First-principles data

* cubic AlSb (aluminium antimonide) (space group No. 216), Gd dopant on an Al site (Gd_Al): DD-RSH-CAM (remark: a charge may not be stable; a further charge may be stable) max. stable charge state q 2 e, lowest charge state that is stable -1 e
* zinc blende Al0.67Sc0.33N co-doped with 8.33% Zn and 8.33% Hf on the cation sites, σ = 0, single SQS configuration, Al24Sc16Hf4Zn4N48: DFT (PBEsol) (remark: the same calculation in HSE06 missed its lab check) calculated band-gap energy (counting any defect levels) 1.83 eV
* cubic boron monoarsenide, Si–vacancy complex (Si_As–v_B), most stable configuration of each charge state: DD-r²SCAN (remark: not checked against measurements) transition level ε(−1/−2) measured from the VBM 1.03 eV, d(E_T − E_V)/dp, -1/-2 level -6 meV/GPa, d(E_C − E_T)/dp, -1/-2 level 0 meV/GPa
* Ti2CN (space group I41/amd), K migration by the vacancy mechanism, an ordered alloy, on Ti's site, paired with a vacancy of Ti: RPBE on r²SCAN geometries (remark: the same calculation in r2SCAN missed its lab check; diffusion in real samples may be far faster) activation energy of diffusion with equilibrium vacancies, referenced to bulk Ti 8.94 eV
* uncovered (111) face of iridium, N atom (bonded to 2 C and Si; one of 2 alike) of intact adsorbed SiH2(NEt2)2, adsorbate coverage of 0.63 per nm²: PBEsol ΔSCF on r²SCAN+rVV10 geometries (remark: not checked against measurements; at best metastable, as a reacted form is lower) core-level N 1s binding-energy shift (relative to N bonded to 2 C and Si in gaseous SiH2(NEt2)2, after adding the adsorbate-free surface's work function) 0.03 eV
* gas-phase silylation Hf(N(CH3)2)3Cp + SiH4 → Hf(N(CH3)2)2(SiH3)Cp + HN(CH3)2: transition-state theory with Eckart tunneling on r²SCAN-D4//ωB97X-D3(BJ) (remark: not checked against measurements) log10 of the high-pressure-limit rate constant (cm³ molecule⁻¹ s⁻¹) at 100 °C -30.3, log10 of the high-pressure-limit rate constant (cm³ molecule⁻¹ s⁻¹) at 200 °C -26.8, log10 of the high-pressure-limit rate constant (cm³ molecule⁻¹ s⁻¹) at 300 °C -24.5, log10 of the high-pressure-limit rate constant (cm³ molecule⁻¹ s⁻¹) at 400 °C -22.8
* zinc blende gallium monophosphide (space group No. 216), Rh dopant on a Ga site (Rh_Ga), most stable configuration of each charge state: DD-r²SCAN (remark: the spin is unsure; not checked against measurements) relaxation volume of the defect with charge 0 -5.6 Å3, (dE_f/dε_∥)_min over orientations, (001) biaxial strain, tension positive, q = 0 -47 meV/%, maximum dE_f/dε over defect orientations for biaxial tensile strain in the (001) plane, charge state 0 78 meV/%, dE_f/dε for uniaxial stress ∥ [110] (ε > 0 in tension, q = 0, min. over orientations) -98 meV/%, maximum ∂E_form/∂ε over orientations, uniaxial tension along [110] with lateral relaxation, charge state 0 52 meV/%
* otherwise clean Si0.25Ge0.75(001)-2×1, band of the bend of SiH bonded to two Ge and Si (4 modes per cell) at the reacting site before the step H* + H* → H2(g) (at the two atoms of one dimer (Si-H and Si-H)), simulation cell of 2.5 nm²: rev-vdW-DF2 (remark: not checked against measurements) out-of-plane IR intensity per cell 0.5 km/mol
* N-doped tetragonal (P42/nmc) HfO2 with N on 3.12% of anion sites and charge-compensating O vacancies on 1.56% of O sites, Hf32O61N2 supercell in its lowest-energy orientation, clamped to the 0% biaxially strained (001) plane of the polar phase: r²SCAN+rVV10 (remark: not checked against measurements; the tetragonal cell is distorted, and is tetragonal only on average) average ion-clamped dielectric constant ε_∞ 4.80
* Ga2O3(010) (β phase, bare surface), reaction Ga* + Htfac(g) → Ga(tfac)* + H* (on O) (tfac = trifluoroacetylacetonate) at a top Ga atom (originally bonded to 3 O), cell area 1.37 nm²: rev-vdW-DF2//r²SCAN+rVV10 (remark: not checked against measurements; a state may be metastable; the surface is metastable, as it has a lower form) ligand uptake energy (negative = exothermic) -3.06 eV
* C at the coincidence interface of Ru(0001) with O-terminated α-quartz SiO2(0001), one solute atom per 0.82 nm², matched at 13:4 surface cells, rotated by 13.9°, SiO2 strained by -0.9% and -0.9%: RPBE (remark: the same calculation in r2SCAN missed its lab check; an idealized interface, with no sites tried inside the SiO2; the fracture surfaces are metastable; the bare oxygen-rich face may have a lower form) ΔW_sep per solute atom (Rice-Wang), solute on the Ru fracture surface, negative for embrittlement -0.28 eV
* surface-hydroxylated m-HfO2(001) (7.6 OH_br/nm²), Cl atom (in ClF2; bonded to 2 F, and to O of the surface) of reacted ClF3 (split into ClF2 (on Hf and O) and F (on Hf)), adsorbate coverage of 0.95 per nm²: r²SCAN+rVV10 (remark: other products may be lower) shortest Cl–F bond 1.68 angstrom, maximum Cl–F bond length 1.96 angstrom, adsorbate–substrate bond distance d(Cl–O) 1.59 angstrom, height relative to the topmost heavy atom of the surface before adsorption 1.4 angstrom
* Ru(10-10) + 4.4 H/nm² (adsorbed on the bare surface), cell area 0.92 nm²: r²SCAN+rVV10 (remark: its electronic state is in doubt; r2SCAN+rVV10's magnetism here may be an artefact) Bader charge state (average net charge) of newly added H attached to 2 Ru -0.27 e, average H–Ru distance for added H with 2 bonded Ru neighbours 1.801 angstrom
* single Pd adatom on the Ni(100) surface: RPBE shortest distance to an Ni atom at the transition state of the lowest-barrier hop 2.41 angstrom, height above the topmost atom of the clean surface at the saddle point of the lowest-barrier hop 1.95 angstrom, Bader charge at the transition state for the most favourable hop -0.16 e, size of the adatom's Hirshfeld spin moment at the activated state of the easiest hop 0.22 μB
* anatase TiO2 with 1 Be for Ti and 1 W for Ti in 16 formula units, lowest arrangement found, stress-free, space group P1, the ideal anatase cell's axes a ≤ b: DFT (PBEsol) (remark: the same calculation in PBEsol on the r2SCAN+rVV10 structure missed its lab check) electronic contribution to the permittivity along a 6.58, b-axis optical permittivity 6.47, clamped-ion dielectric constant in the c direction 5.99
* wurtzite cadmium monosulfide, Pt interstitial (Pt_i), each chemical potential set to the energy per atom of the pure element: HSE06 hybrid DFT (remark: a lower state may be missing; a hybrid suits this metal reservoir poorly; not checked against measurements) formation energy (E_F = E_g/2) 1.68 eV, most stable charge state with the Fermi level at midgap 0.00 e, energy of formation for net charge +2 with the electron chemical potential at the VBM 0.17 eV, energy of formation for net charge +1 with the electron chemical potential at the VBM 0.83 eV, energy of formation for net charge 0 with the electron chemical potential at the VBM 1.68 eV
* trisilylamine adsorbed on chlorinated rutile TiO2(110), with 2.6 terminal Cl and 2.6 bridging Cl per nm², molecularly adsorbed at 0.87 per nm²: r²SCAN+rVV10 (remark: not checked against measurements; depends on the slab's thickness; at best metastable, as a reacted form is lower in r2SCAN+rVV10) E_ads (negative for stable adsorption) -0.94 eV
* the gas-phase ligand exchange MoHCp(CO)3 + AlCl3 → MoHCl(CO)3 + AlCpCl2: transition-state theory with Eckart tunneling on PBE0-D3(BJ)//ωB97X-D3(BJ) (remark: not checked against measurements; in ωB97M-V at 300 °C it's limited by the products' separation, so only an upper bound) log10 of the high-pressure-limit rate constant (cm³ molecule⁻¹ s⁻¹) at 100 °C -32.0, log10 of the high-pressure-limit rate constant (cm³ molecule⁻¹ s⁻¹) at 200 °C -26.8, log10 of the high-pressure-limit rate constant (cm³ molecule⁻¹ s⁻¹) at 300 °C -23.4, log10 of the high-pressure-limit rate constant (cm³ molecule⁻¹ s⁻¹) at 400 °C -21.1
* gas-phase abstraction Ti(N(CH3)2)2Cl2 + H → Ti(CH3NCH2)(N(CH3)2)Cl2 + H2: transition-state theory with Eckart tunneling on r²SCAN-D4//ωB97X-D3(BJ) (remark: not checked against measurements) log10 of the high-pressure-limit rate constant (cm³ molecule⁻¹ s⁻¹) at 100 °C -9.3, log10 of the high-pressure-limit rate constant (cm³ molecule⁻¹ s⁻¹) at 200 °C -9.6, log10 of the high-pressure-limit rate constant (cm³ molecule⁻¹ s⁻¹) at 300 °C -9.8, log10 of the high-pressure-limit rate constant (cm³ molecule⁻¹ s⁻¹) at 400 °C -9.9
* Ba+Nb co-substituted ZrO2 with the tetragonal P42/nmc structure (cation-site fractions: 6.25% Ba, 12.5% Nb), σ = 0, single SQS configuration, Zr26Nb4Ba2O64: HSE06 on r²SCAN+rVV10 geometries (remark: not checked against measurements; the tetragonal cell is distorted, and is tetragonal only on average) calculated band-gap energy (counting any defect levels) 4.41 eV
* a shorted capacitor of polar (Pca21) ZrO2 (001) between Pt(110) electrodes, 8 cation planes thick, fcc Pt strained to fit the film, abrupt single-domain model, polarization counted from cubic fluorite, polarized from bottom to top, with one O moved from the film's outermost layer into the electrode at the top interface, one per 80 Å², neutral cell, planes counted from the interface that the polarization points away from: r²SCAN+rVV10 (remark: not checked against measurements; the electrode is strained by up to 5.3%; an electrode reconstructed; the defect may be spread over several sites) out-of-plane polar cation–anion displacement in cation layer 2 0.33 angstrom, out-of-plane polar cation–anion displacement in cation layer 3 0.33 angstrom, out-of-plane polar cation–anion displacement in cation layer 4 0.33 angstrom, out-of-plane polar cation–anion displacement in cation layer 5 0.34 angstrom, out-of-plane polar cation–anion displacement in cation layer 6 0.35 angstrom, out-of-plane polar cation–anion displacement in cation layer 7 0.36 angstrom
* gas-phase dissociative ionization e⁻ + LaEt3 → LaEt2⁺ + C2H5 + 2 e⁻: ωB97M-V//ωB97X-D3(BJ) (remark: not checked against measurements) 0 K thermochemical threshold energy 7.35 eV
* transition state of the gas-phase protolysis Rh(EtCp)(cod) + N2H4 → Rh(NH2NH)(cod) + EtCpH, singlet path; EtCpH: 1-ethylcyclopentadiene, cod: 1,5-cyclooctadiene: ωB97X-D3(BJ) absolute value of the imaginary frequency 722 1/cm, Hirshfeld charge of the first reactant fragment 0.08 e
* aqueous [Mn(C2H3O2)(OH)(H2O)4], distorted octahedral, sextet, ligand bound by 1 carboxyl O; ligand, in any protonation state: acetate: B3LYP-D4/C-PCM with no outer waters bond distance d(O–H) for the H with the most positive atomic charge 0.971 angstrom, ZPE 417.2 kJ mol⁻¹, ligancy of Mn 6
* single layer of NbOI2-type NbOCl2, at +4% strain along the halogen-bridged axis with the other axis held, in a form with no polar shift, on the polar form's lattice: r²SCAN+rVV10 (remark: not checked against measurements) relative energy (polar phase set to zero) 32.10 meV per 8-atom cell
* loss of one H atom from adsorbed CH3CH2OH to the Mo(110) surface, leaving CH3CHOH* and H*, at a PF3 precoverage of 3.6 per nm², A = 1.12 nm²: harmonic transition-state theory on RPBE//rev-vdW-DF2 log10 k_fwd (s⁻¹) at 200 °C 3.3, log10 k_fwd (s⁻¹) at 300 °C 4.9, log10 k_fwd (s⁻¹) at 400 °C 6.1, log10(k_rev/s⁻¹) at 300 °C, per site at unit coverages 6.7
* amorphous In-Ga-Zn-O (In:Ga:Zn = 2:1:2), O atom (bonded to 1 Ga and 3 Zn; 3.01 Å from the defect) at interstitial H (charge +1; as a hydroxyl; nearest metals Zn at 2.3 Å, Ga at 2.5 Å, Zn at 2.5 Å, In at 2.7 Å and Ga at 2.9 Å): LAK on r²SCAN geometries (remark: such values missed their lab check; a learned potential made the glass) ¹⁷O quadrupole coupling constant (C_Q) 3.01 MHz
* orthorhombic MoN (molybdenum mononitride) (space group No. 62), interstitial F (F_i) diffusion: PBEsol on rescaled r²SCAN geometries (remark: not checked against measurements; the small cell strains the saddle, raising its energy) migration energy E_m within the (100) plane excluding ZPE 1.90 eV, diffusion barrier in the (100) plane with r2SCAN zero-point correction 1.88 eV
* cubic ZrN (zirconium(III) nitride) (space group No. 225), solute Sb atoms, chemical-potential range limited by precipitation of the pure elements or by vacancies forming spontaneously, without other compounds as competing phases: r2SCAN meta-GGA (remark: this method missed its lab check) Zr-rich equilibrium activation enthalpy of diffusion via V_Zr, with its most stable site as the zero of energy 6.53 eV, equilibrium activation energy for diffusion by the N vacancy mechanism, relative to its most stable site (Zr-rich limit) 2.91 eV, equilibrium activation energy for diffusion by the Zr vacancy mechanism, relative to its most stable site (N-rich limit) 3.43 eV, N-rich equilibrium activation enthalpy of diffusion via V_N, with its most stable site as the zero of energy 8.68 eV
* rhombohedral perovskite lanthanum aluminium oxide, Mg–H complex (Mg_Al–H_i), most stable configuration of each charge state: HSE06 hybrid DFT (remark: rough, as the host's stress is far from linear; not checked against measurements) relaxation volume in charge state -2 with the Fermi level at the valence band maximum 15.4 Å3, relaxation volume in charge state -2 with the Fermi level at the conduction band minimum 18.3 Å3, dE_f/dε_∥ ((001) biaxial strain, tension positive, charge state -2, E_F = E_VBM) -265 meV/%, minimum ∂E_form/∂ε over orientations, uniaxial tension along [100] with lateral relaxation, charge state -2, Fermi level at E_v -248 meV/%, upper limit over orientations of the formation energy vs. tensile strain slope, uniaxial stress along [100], charge -2, Fermi energy at the valence band edge 48 meV/%
* the aqueous cleavage of the Si-O bond of Si(CH3)2(OH)-OSiH3 (a cluster model of a low-k organosilicate) by water (helped by NH3), 3 further explicit waters, etchant at 1 mol/L, associative path: ωB97M-V/C-PCM//B3LYP-D4 (remark: this method missed its lab check) Gibbs free energy barrier at 25 °C (largest rise from the reactants or any preceding minimum) 85.8 kJ mol⁻¹, log10 of the pseudo-first-order Eyring rate constant per bond in s⁻¹ at 25 °C and 1 mol/L etchant -2.2
* Y,Gd-codoped polar orthorhombic (Pca2_1) ZrO2 with Y on 3.12% and Gd on 3.12% of the cation sites and compensating vacancies on 1.56% of the O sites, zero external stress, single Zr30YGdO63 SQS cell, concerted ferroelectric switching by O migration across the cation layers via Pbcm: r2SCAN meta-GGA (remark: the same calculation in r2SCAN+rVV10 missed its lab check; real films switch at far lower fields) intrinsic coercive field from the maximum slope of the switching path, forward 15.6 MV/cm, intrinsic coercive field from the maximum slope of the switching path, backward 15.0 MV/cm